{"formula": "Ba2SiS4", "sg": "Ama2", "xc": "r²SCAN", "static ε_r": 11.1}
{"formula": "CsBe4P3", "sg": "P4/mmm", "case": "uniaxial strain ∥ [100]: -1%", "xc": "GAM", "remark": "doubtful", "static ε_r": 14.4}
{"formula": "LaAsO4", "sg": "I41/a", "xc": "GGA-PBEsol", "static ε_r": 15.5}
{"formula": "Mg2SnSe4", "sg": "I-42m", "case": "cell parameters taken from Mg2GeSe4", "xc": "r²SCAN", "static ε_r": 7.7}
{"formula": "K2TlInCl8", "sg": "I-4", "case": "at 1 GPa", "xc": "r²SCAN", "static ε_r": 7.7}
{"formula": "Li2BiAsO6", "sg": "C2", "xc": "GGA-PBEsol", "static ε_r": 10.8}
{"formula": "SrCaPbSnO6", "sg": "Pc", "xc": "r²SCAN", "static ε_r": 18.5}
{"formula": "rock-salt SrO", "xc": "GGA-PBEsol", "static ε_r": 19.2, "experiment": "static permittivity = 13.3 (273 K, at 2 MHz)"}